Calculated properties

## CdHgTe2 (P3m1), periodic 3/3 multilayer
DFT (PBEsol) results
bulk elastic modulus: 41 GPa

## CsAg2IBrCl (Pmmn), periodic 2/2 multilayer
SevenNet-l3i5 (machine-learned potential) results
bulk elastic modulus: 7 GPa

## LuScCu2Si2 (P-3m1), periodic 1/1 multilayer
SevenNet-0 (machine-learned potential) results
bulk elastic modulus: 93 GPa

## SrPbH2O2ClBr (P3m1), periodic 1/1 multilayer
MACE-MPA-0 (machine-learned potential) results
bulk elastic modulus: 37 GPa